First-principles data

| Compound | Space group | System | Method | Remark | Result |
|---|---|---|---|---|---|
| amorphous Al2O3 surface at a coverage of 7.2 OH per nm² | - | F atom (bonded to C) of intact adsorbed CH2F2, coverage 0.90 per nm² | HSE06 ΔSCF on r2SCAN+rVV10 geometries | not checked against measurements; one small patch, and a learned potential made the glass; the surface is metastable, as it has a lower form | core-level F 1s binding-energy shift (relative to F bonded to C in gaseous CH2F2) -0.08 eV |
| bare Mo(110) | - | F atom (bonded to Si) of intact adsorbed SiF4, coverage 0.89 per nm² | PBEsol ΔSCF on r2SCAN+rVV10 geometries | not checked against measurements; at best metastable, as a reacted form is lower | core-level F 1s binding-energy shift (relative to F bonded to Si in gaseous SiF4, after adding the adsorbate-free surface's work function) -3.92 eV |
| monoclinic HfO2 | P21/c | F on O's site next to F on O's site, charge -2, on the O site with 3 Hf at 2.04 to 2.14 Å, atom: F with 4 Hf at 2.25 to 2.67 Å, 1 F at 2.29 Å and 5 O at 2.49 to 2.71 Å, part of the defect | r2SCAN ΔSCF | such values missed their lab check, which had only other elements | core-level F 1s binding-energy shift (relative to F on O's site at charge +1) -1.68 eV; initial-state part of the F 1s shift (relative to F on O's site at charge +1) -1.31 eV; final-state (screening) part of the F 1s shift (relative to F on O's site at charge +1) -0.37 eV |
| quartz (silica) | No. 154 | fluorine-aluminum pair (F_O–Al_Si), charge 0, atom: F with 1 Si at 1.66 Å and 1 Al at 1.89 Å, part of the defect | PBEsol ΔSCF on r2SCAN geometries | such values missed their lab check, which had only other elements | core-level F 1s binding-energy shift (relative to F on O's site at charge +1) -1.62 eV |
| bare (0001) β-Si3N4 | - | F atom (bonded to Si of the surface) of reacted HF (split into F (on Si) and H (on N)), coverage 0.67 per nm² | r2SCAN ΔSCF on r2SCAN+rVV10 geometries | not checked against measurements; the surface is metastable, as it has a lower form; other products may be lower | core-level F 1s binding-energy shift (relative to F bonded to H in gaseous HF) -2.69 eV; initial-state part of the F 1s shift (relative to F bonded to H in gaseous HF) 0.18 eV; final-state (screening) part of the F 1s shift (relative to F bonded to H in gaseous HF) -2.87 eV |
| diamond cubic Si | Fd-3m | C on Si's site next to interstitial F, charge -1, atom: F with 2 Si at 1.89 to 2.01 Å, part of the defect | r2SCAN ΔSCF | such values missed their lab check, which had only other elements; one k-point can split like atoms by about 0.3 eV | core-level F 1s binding-energy shift (relative to interstitial F at charge +1) -3.73 eV; initial-state part of the F 1s shift (relative to interstitial F at charge +1) -3.08 eV; final-state (screening) part of the F 1s shift (relative to interstitial F at charge +1) -0.65 eV |
| bare RuAl(110) | - | F atom (bonded to Al and Ru of the surface) of adsorbed atomic F, coverage 1.00 per nm² | RPBE ΔSCF on r2SCAN+rVV10 geometries | not checked against measurements | core-level F 1s binding-energy shift (relative to F bonded to H in gaseous HF, after adding the adsorbate-free surface's work function) -5.54 eV |
| bare NiAl(110) | - | F atom (in F5W; bonded to W, and to Al of the surface; F-W 2.07 Å, F-surface Al 1.87 Å; one of 2 alike) of reacted WF6 (split into F5W (on Al and Ni) and F (on Al)), coverage 1.08 per nm² | PBEsol ΔSCF on r2SCAN+rVV10 geometries | not checked against measurements; other products may be lower | core-level F 1s binding-energy shift (relative to F bonded to W in gaseous WF6, after adding the adsorbate-free surface's work function) -3.16 eV |